First-principles data

[derived from first-order quasi-harmonic phonons in HSE06 (with r²SCAN's k-mesh correction)] LiBC (lithium borocarbide) [P6_3/mmc, no. 194]: thermoelastic relaxation strength at 300 K by HSE06 = 10.33 parts per thousand
[derived from first-order quasi-harmonic phonons in HSE06 (with r²SCAN's k-mesh correction)] Y2AlTe [Cmcm, no. 63]: thermoelastic relaxation strength at 300 K by HSE06 = 14.02 parts per thousand